DFT results

Ba4Sn3O10 (Cmce, #64) by DFT-r2SCAN → modulus of rigidity 38 GPa, tensile modulus 100 GPa
CoSc5S4(001) slab (I4/m, #87) by DFT-r2SCAN (remark: on (001), N next to Co and Sc, H to Co) → activation barrier E_a for NH3(ads) dissociation calculated with the r2SCAN functional 0.52 eV, DFT-r2SCAN transition-state energy for bond cleavage in NH3 -0.47 eV
ZnIn2F6 (Pnma, #62) by HSEsol → calculated minimum direct band gap 4.30 eV, calculated band gap in the presence of spin-orbit coupling 4.25 eV, volumetric mass density 4.52 g/cm³, formation energy ΔE_cp relative to the most competing phases 35 meV per atom
ScHf2NbC3N (R3m, #160) by DFT-r2SCAN → volumetric mass density 9.50 g/cm³, formation energy ΔE_cp relative to the most competing phases 25 meV per atom, E_coh 7.61 eV per atom, density of states at the Fermi energy 0.16 per eV per atom
Cs3LaF6 (Ia-3, #206) by r2SCAN+rVV10 → magnetization M 0.00 μB per atom
NaInSnTeSe6 (C2) by a fit to the RPA's screening (on r2SCAN's bands) → inverse screening length 1.16 Å⁻¹
ErSi (Cmcm) by DFT-r2SCAN → modulus of rigidity 73 GPa, tensile modulus 175 GPa
TlInS2-II (R-3m), (10-17) surface by r2SCAN+rVV10 → surface energy γ 0.43 J/m²
Hf2TiSn2C2 (R-3m) by DFT-r2SCAN → volumetric mass density 9.68 g/cm³, E_coh 6.26 eV per atom, density of states at the Fermi energy 0.29 per eV per atom
Ca2Al2SiO7 (Cc, #9) by r2SCAN+U ΔSCF, scaled to measurement (remark: in a strongly distorted host) → estimated energy of the first Ce³⁺ 4f–5d absorption band 3.74 eV
CuVMo3S8 (R3m, #160) by DFT-r2SCAN → magnetization M 0.16 μB per atom
CdGeAs2N4 (P2_1, #4) by r2SCAN+rVV10 → volume 14.8 Å³ per atom
Rb2Mg7Mo12O32 (R-3m) by DFT-r2SCAN → formation energy from the elements -2.34 eV per atom
CsV2Sb2 (C2/m, #12) by DFT-r2SCAN → magnetization M 0.00 μB per atom
Sc17SnSe18S18 (P-1, #2) by DFT-r2SCAN → volumetric mass density 4.09 g/cm³, formation energy ΔE_cp relative to the most competing phases 84 meV per atom, E_coh 4.77 eV per atom
Sc6Ru6Ga17 (Fm-3m, #225) by DFT-r2SCAN → volume 16.4 Å³ per atom
MgSc2Se4 spinel by a search for hops corrected in HSE06 (with a learned potential, which alone relaxed some or all structures) → HSE06 migration energy for vacancy-mediated Mg diffusion along the most favorable pathway 0.44 eV
Ba6Lu6RhPd24Zn8 (Pm-3m, #221) by DFT-r2SCAN → volume 19.9 Å³ per atom
Hf3GaC2 (R-3m, #166) by DFT-r2SCAN → bulk modulus B_0 170 GPa
alpha-NiMoO4 (C2/m, #12) by r2SCAN+U+rVV10 → bulk modulus B_0 144 GPa
Bi7Cu11Sb5S23 (Pm) by DFT-r2SCAN → modulus of rigidity 21 GPa, tensile modulus 56 GPa
SiS2(112) slab (I-42d, #122) by DFT-r2SCAN (remark: may be polar) → surface energy γ 0.32 J/m²
Pb2Ac2O7(110) slab (Fd-3m, #227) by r2SCAN+rVV10 → surface energy γ 1.45 J/m²
Cu3Hg2Al2 (I4/mmm, #139) by DFT-r2SCAN → formation energy from the elements 0.00 eV per atom